According to r²SCAN+rVV10, without spin-orbit coupling, at 300 K, Al1 As2 Ga1 Si2 in P63mc, no. 186 has an electron effective mass for density of states calculations of 2.61 mₑ and a hole density-of-states effective mass of 1.36 mₑ. According to a calculation of effective masses (r²SCAN on HSE06's structure, without spin-orbit coupling), Ga2 Li2 O5 Zn1 in Cm, no. 8 has an electron effective mass for density of states calculations of 0.42 mₑ, a hole density-of-states effective mass of 4.83 mₑ, a ⟨m_h*⟩ of 3.25 mₑ, a smallest splitting between the lowest and next conduction bands near the conduction band minimum of 1.35 eV, a lightest principal electron mass of 0.35 mₑ and an electron effective mass in the heaviest direction of 0.63 mₑ. At the r²SCAN+rVV10 level, P2 S3 Se3 Sn1 in R3, no. 146 shows an electron effective mass for density of states calculations of 0.37 mₑ, a hole density-of-states effective mass of 3.59 mₑ, a smallest splitting between the lowest and next conduction bands near the conduction band minimum of 1.97 eV, a lightest principal electron mass of 0.27 mₑ, an electron effective mass in the heaviest direction of 0.92 mₑ and an energy of the lowest opposite-spin conduction state above the conduction band minimum of 0.00 eV. According to r²SCAN+rVV10, without spin-orbit coupling, at 300 K, Co4Sb9As3 in R3 has an electron effective mass for density of states calculations of 2.28 mₑ and a hole density-of-states effective mass of 0.10 mₑ.